DFT results

- trigonal CN₄Zr₂ (space group P3̄m1, #164): GLLB-SC theoretical lowest direct band-gap energy E_dir 3.901 eV
- trigonal S₂SeTeTi₂ (space group P3m1, #156): r2SCAN+D3(BJ) lowest zone-center optical phonon frequency (negative if imaginary) 32.93 cm-1
- monoclinic Al₃As₃GaSb (space group Cm, #8), (100) biaxial strain, ε = -1%: r²SCAN lowest zone-center optical phonon frequency (negative if imaginary) 60.34 cm-1
- rhombohedral C₂CsGaS₆ (space group R3̄, #148): PET-OMat-S (machine-learned potential) bulk modulus B 21 GPa
- orthorhombic NiSi₂ (space group Pnnm, #58), in the unit cell of PtSi₂: r2SCAN+rVV10 near-Fermi-level density of states (DOS, window half-width ≈ 0.2 eV) 0.378 states/eV per atom
- trigonal As₃B₂Ga (space group P3m1, #156), in the unit cell of GaB₂P₃: HSE (remark: doubtful) theoretical energy gap 0.24 eV
- monoclinic Ga₂In₃P₄Sb (space group Cm, #8): MACE-MPA-0 (machine-learned potential) average volume per atom 26.0 Å3/atom
- half-Heusler BiFeNb: GGA-PBEsol lowest zone-center optical phonon frequency (negative if imaginary) 181.9 cm-1, average electronic part of the relative permittivity 26.20, Tr(κ_L)/3 at 300 K 20.18 W/mK, directionally averaged lattice thermal conductivity at 300 K without isotope scattering 20.20 W/mK, isotropically averaged refractive index n(λ → ∞) 5.119, optical birefringence (extraordinary minus ordinary) 0.000
- rhombohedral Cl₆MgSn (space group R3̄, #148): DFT-LDA theoretical energy gap 2.14 eV
- orthorhombic CuNiRhTi (space group Pmmm, #47): r²SCAN near-Fermi-level density of states (DOS, window half-width ≈ 0.2 eV) 0.253 states/eV per atom, mean Fermi speed 3.181 10⁵ m/s
- trigonal NbS₃TeW (space group P3m1, #156): rVV10 near-Fermi-level density of states (DOS, window half-width ≈ 0.2 eV) 0.546 states/eV per atom, G_H 27.98 GPa, Hill-averaged Young's modulus 71.66 GPa, stiffness matrix element C11 170.3 GPa, stiffness matrix element C12 46.05 GPa, stiffness matrix element C13 13.58 GPa
- monoclinic HfS₄Se₂Sn₂ (space group Cm, #8), (001) biaxial strain, ε = -2.4%: r2SCAN+D3(BJ) (remark: without LO-TO splitting) highest phonon wavenumber at q = 0 (without LO–TO splitting) 345 cm-1
- orthorhombic Hf₂Sc₉Zr (space group Immm, #71), -1.5% strain applied along the [010] axis: r²SCAN lowest zone-center optical phonon frequency (negative if imaginary) 72.48 cm-1
- cubic Cl₆Cs₂Si (space group Fm3̄m, #225): AM05 lowest zone-center optical phonon frequency (negative if imaginary) 42.01 cm-1
- tetragonal CaLaS₂ (space group P4/mmm, #123): PET-OMAD-S (machine-learned potential) (remark: without LO-TO splitting) highest phonon wavenumber at q = 0 (without LO–TO splitting) 258 cm-1
- CaZrO3 (space group Pm-3m), on the lattice of CaGeO3: optB88-vdW theoretical lowest direct band-gap energy E_dir 3.234 eV